DFT (PBEsol) gives Ti2ZnCdMg4 [P4/mmm] (2:2 superlattice) an atomic volume of 18.4 Å³/atom. hybrid DFT (HSE06) predicts that CoMoAs2 [P6_3/mmc] (remark: doubtful: it includes the strain energy of another functional's geometry) has a formation energy from the elements of -0.26 eV/atom. MACE-MPA-0 (machine-learned potential) predicts that Na2TiAlTe4 [P-3m1] (2:2 superlattice) has an atomic volume of 27.2 Å³/atom. TASK predicts that Sc2Ru [P4/mmm] has a near-Fermi-level density of states (DOS, window half-width ≈ 0.4 eV) of 0.744 states/eV per atom. DFT (PBEsol) predicts that Ta2Mo2CoIrRh2 [Pmmm] (2:2 superlattice) has an atomic volume of 14.5 Å³/atom. DFT (r2SCAN) gives Y2Hf4C3N3 [P2/c] (2:2 superlattice) a ρ of 10.33 g/cm³, a nearest-neighbor distance averaged over all atoms of 2.293 angstrom, a cell parameter a of 8.221 angstrom, a unit-cell edge length b of 6.625 angstrom, a lattice constant c of 5.724 angstrom and a conventional-cell β of 90.16 deg. WC predicts that Zr3Sn [P6_3/mmc] has an optical reflectivity at a wavelength of 589 nm of 55.55 %, a refractive index n (λ = 589 nm) of 3.083, an extinction coefficient κ (λ = 589 nm) of 3.328, a refractive index n (λ = 193 nm) of 1.212 and an extinction coefficient κ (λ = 193 nm) of 2.524. PET-OMat-S (machine-learned potential) predicts that MoWCo8Pt2 [P-4m2] (1 + 1 superlattice) has a bulk modulus K of 170 GPa. MACE-MPA-0 (machine-learned potential) predicts that MoV4 [I4/m] has a bulk modulus K of 202 GPa. DFT (LDA) gives WRu2In [Fm-3m] a calculated bandgap energy of 0.00 eV. MN12-L gives Zr4CoPt [I422] a near-Fermi-level density of states (DOS, window half-width ≈ 0.4 eV) of 1.206 states/eV per atom. DFT (PBEsol) predicts that Mg4RhNiAuAg [R3m] (1:1 superlattice) has a near-Fermi-level density of states (DOS, window half-width ≈ 0.4 eV) of 0.442 states/eV per atom. DFT (PBEsol) gives Zr2Mn2GaGeC2 [P-6m2] (1:1 superlattice) a net magnetic moment μ of 0.32 μB per atom. PET-MAD-S 1.6 (machine-learned potential) gives LaZnSi [I4_1md] a Voigt–Reuss–Hill shear modulus of 34.89 GPa, an aggregate Young's modulus Y (VRH) of 87.69 GPa, an elastic tensor component C11 of 104.3 GPa, an elastic tensor component C12 of 39.75 GPa, an elastic tensor component C13 of 33.17 GPa and an elastic tensor component C33 of 120.2 GPa. DFT (r2SCAN) predicts that MgPb2SnSe2S2 [P2_1/m] (2:2 superlattice) has an atomic volume of 25.4 Å³/atom. PET-OMat-S+D3(BJ) (machine-learned potential) predicts that Ga2TeS [P6_3mc] has an atomic volume of 25.6 Å³/atom.